HgBe4Se4Te (space group Imm2) was studied in PBEsol, where its volume equals 20 Å³/atom.